Computed values

Q: What does HSE give for a complex of lithium on the gallium site and interstitial hydrogen in gallium nitride (GaN) (charge 0, spin 1/2, about Cs symmetry, nucleus: Ga with 4 N at 1.92 to 1.94 Å, 1.94 Å from the atom with the most spin, mean of 2 alike) (remark: the isotropic part lacks core polarization)?
A: The A_iso(⁶⁹Ga) is -103 MHz and the Ga-69 dipolar hyperfine constant A_dip (A∥ = A_iso + 2A_dip) is 1.11 MHz.

Q: What does HSE give for Li on Ga's site next to N on O's site in beta-Ga2O3 (C2/m) (charge 0, spin 1/2, on the O site with 3 Ga at a mean 1.91 Å and the Ga site with 6 O at a mean 2.00 Å, about C1 symmetry, nucleus: Ga with 5 O at 1.94 to 2.03 Å and 1 N at 2.11 Å, 2.11 Å from the atom with the most spin) (remark: the isotropic part lacks core polarization)?
A: The A_iso(⁶⁹Ga) is -56.4 MHz and the Ga-69 dipolar hyperfine constant A_dip (A∥ = A_iso + 2A_dip) is 1.22 MHz.